Simulation summary

Calculations on a ZrNiP(210) slab (space group Pnma) with PET-MAD yield a transition-state energy for splitting NH3 by a learned potential, which relaxed the structures of -0.24 eV, an adsorption energy of whole NH3 by a learned potential, which relaxed the structures of -1.34 eV and an energy of NH3's fragments side by side by a learned potential, which relaxed the structures of -1.62 eV.
With r2SCAN+rVV10, we obtain for SnNOF5 (space group Cc) a volume of 14.6 Å³ per atom.
Calculations on GaAs, doped with 10^19.55 cm⁻³ Zn, grown at 875 °C with anion share 0.45 with HSE (33% exact exchange) defect energies in mass action (remark: in holes, at the solubility limit) yield a log10 of the doping limit per cm³ of 20.01.
With PBE, we obtain for Ba2EuAu2 (space group P-3m1) a calculated band gap of 0.00 eV.